Within LDA, Ga3Al3N4P2 (P3m1, No. 156) (remark: doubtful: it includes the strain energy of another functional's geometry) is found to have an enthalpy of formation of -0.7 eV per atom.

AlPb2TaO6 (Fm-3m) was studied in r2SCAN, where its aggregate shear-wave velocity VS equals 3.192 km/s and its Debye temperature derived from elastic moduli equals 461.4 K.

Pb2Bi2Se5 (P-3m1, No. 164) (in the unit cell of Pb2Bi2S5) was studied in r²SCAN+rVV10, where its DOS within ~0.4 eV of EF equals 0.354 states/eV per atom.

Within PBEsol, Li4CrFe3O8 (P2/m, No. 10) (ε_biax = -2.4% in the (001) plane) (remark: doubtful) is found to have a ΔE vs. the undeformed cell of 11.63 meV atom⁻¹ and a mean in-plane stress (negative in compression) of -9.099 GPa.

Within HSE06, Mg4La4Zn3CdIn4 (P-43m, No. 215) is found to have a volume per atom of 25 Å^3/atom.

Within r²SCAN+D3(BJ), PtSSe (R-3m) (R-3m order with 25% unlike pairs) is found to have a cell length a of 3.623 Å, a cell parameter along the c axis of 32.04 Å, a calculated density of 8.372 g/cm³ and a mean nearest-neighbour distance of 2.436 Å.

CaPd6Bi (Amm2, No. 38) was studied in SevenNet-l3i5 (machine-learned potential), where its bulk modulus K equals 119 GPa.

Within PBEsol, Mn2Fe3Pt3 (R3m) (remark: doubtful: the run may have ended in a false, metastable or unconverged electronic or spin state) is found to have an enthalpy of formation of 0.0 eV per atom.

Within PET-OMAD-S (machine-learned potential), Ga3Al5PAs7 (Pm, No. 6) (+1.6% strain applied along the [001] axis) is found to have a ΔE vs. the undeformed cell of 2.035 meV atom⁻¹ and a σ (uniaxial, tension positive) of 1.798 GPa.

Within GW (G₀W₀@HSE06), As2SO2 (P1, No. 1) (ordered, space group P1, 56% unlike pairs) is found to have a computed electronic band gap of 4.8 eV.

Hf2Ni4ZnGa (P-3m1, No. 164) (+0.8% strain applied along the [1-100] axis) was studied in r2SCAN, where its volume per atom equals 14 Å^3/atom.

Within HSE06, Yb2AgAuIn4 (Amm2, No. 38) (+1.5% strain applied along the [010] axis) is found to have a computed electronic band gap of 0.0 eV.

WC (P4/nmm, No. 129) (under biaxial strain of +2.25% in the (100) plane, other dimensions fixed) was studied in PBEsol, where its DOS within ~0.2 eV of EF equals 0.490 states/eV per atom, its Fermi-surface average of vF equals 7.064 10⁵ m/s, its ΔE vs. the undeformed cell equals 25.56 meV atom⁻¹ and its mean in-plane stress (negative in compression) equals 16.80 GPa.

AgPS (Pnma) (+4.5% shear strain between [010] and [100]) was studied in HSE06, where its computed Eg (direct) equals 1.057 eV, its ΔE vs. the undeformed cell equals 0.831 meV atom⁻¹ and its shearing stress (τ) equals 0.271 GPa.

Within HSE06, a sheet of SnInBiTe4 (remark: doubtful) is found to have a VBM depth below vacuum of 5.4 eV.

orthorhombic CsPbBr3 was studied in HSE06, where its computed electronic band gap equals 3.7 eV.